DFT results

B2NP (space group R3m) by DFT (PBEsol) -> lowest ω_opt(Γ) (< 0 if imaginary) 289.6 cm⁻¹
ZrAl5C6 (space group C2/m), +4.5% shear strain between [010] and [001] by DFT (PBE) -> electronic density of states near the Fermi level (within about 0.4 eV) 0.523 states/eV per atom, energy relative to the unstrained structure 3.911 meV per atom, shear stress τ 2.689 GPa
ordered In0.25Ga0.75Se (space group Cm), +0.8% biaxial strain in the (100) plane by rev-vdW-DF2 (remark: doubtful: the gap is so narrow that the bands may be inverted) -> mh* (harmonic average over directions) 0.096 mₑ
Sb2Ga2P3As (space group Pm) by MACE-MPA-0 (machine-learned potential) -> formation energy from the elements -0.07 eV per atom